Within hybrid DFT (HSE06), a regular Si-Si bond with added O near the interface of nitrided SiO2 on Si(001) (at a depth of 1.2 Å in the Si from interface 1) (remark: one site in one model; shallow levels aren't counted) is found to have a thermodynamically stable charge state across the entire band gap of Si of 0.00 e.

a Si dangling bond (backed by two N and one O) with added SH near the interface of Si4O5N2 on Si(001) (1.9 Å deep in a-Si$_4$O$_5$N$_2$, measured from interface 1) was studied in HISS (remark: one site in one model; shallow levels aren't counted; a lower structure may be missing), where its thermodynamically stable charge state across the entire band gap of Si equals 0.00 e.